orthorhombic Nb3SiC (space group Cmcm, orthorhombic) by DFT-r2SCAN -> V/N 14.4 Å³ per atom
trigonal Mo6Nb5Hf (space group P-3m1, trigonal) by DFT-r2SCAN -> phonon-limited resistivity at 300 K along the most conductive direction (r2SCAN) 8.03 micro-ohm cm, ratio of the largest to the smallest principal resistivity calculated with r2SCAN 1.13, phonon-limited resistivity at 77 K from the Ziman formula (r2SCAN) 1.11 micro-ohm cm, r2SCAN relative temperature coefficient of the electron-phonon resistivity, d(ln ρ)/dT, at 300 K 0.370 % per K, Drude momentum relaxation time at T = 300 K calculated with r²SCAN 11.7 fs, plasma energy ħω_p (r2SCAN) 7.08 eV
hexagonal Ti2Hf3Si3B (space group P6_3/mcm, hexagonal), (20-21) face by DFT-r2SCAN -> surface energy 2.49 J/m²
rhombohedral ZrScB2N (space group R3m, rhombohedral) by DFT-r2SCAN -> formation enthalpy -1.41 eV/atom
RbTlZn3O4 (space group C2), temperature: 300 by Boltzmann equation in r²SCAN -> lattice thermal conductivity (κxx + κyy + κzz)/3 at 300 K (r2SCAN, BTE) 1.31 W m-1 K-1, κ_lat along the lowest-conductivity axis (T = 300 K, BTE, r²SCAN) 1.09 W m-1 K-1, lattice thermal conductivity anisotropy ratio κ_max/κ_min at 300 K (BTE, r2SCAN) 1.55, r2SCAN average phonon linewidth-to-frequency ratio at 300 K 4.1 %, wave-like tunneling fraction of the lattice thermal conductivity at 300 K calculated with r2SCAN 26 %
tetragonal RhCoFe2 (space group P4/mmm, tetragonal) by DFT-r2SCAN -> largest site-resolved magnetic moment 3.26 μB, magnetisation μ0M 2.15 T, magnitude of the spin polarisation of the Fermi-level density of states 60 %, energy change from FM to the most stable non-FM ordering 58 meV per magnetic atom
Y8Pt8O27 (space group Pmm2), (010) surface by DFT-r2SCAN -> surface energy 1.80 J/m²
Li2LuCu2Te4 (space group C2/m) by r²SCAN+D4, with independent particles -> film extinction coefficient at 248 nm 1.84, 248 nm refractive index (RI) of the film 2.65
tetragonal Al2BeSiN4 (space group I-42m, tetragonal) by DFT-r2SCAN -> formation enthalpy -1.47 eV/atom
tetragonal CrMnN2 (space group P4/mmm, tetragonal) by r²SCAN, at 300 K with vibrations -> mean atomic volume at T = 300 K (r²SCAN, lattice vibrations included) 9.15 Å³ per atom
orthorhombic OsMoB4 (space group Pmma, orthorhombic), (001) face by DFT-r2SCAN -> surface energy 2.88 J/m²
NdAl3(BO3)4 (space group R32) by DFT-r2SCAN -> ρ_calc 4.16 g/cc, energy relative to competing phases -13 meV atom⁻¹; vs measured: density = 4.15 g/cm³ (huntite, from lattice constants)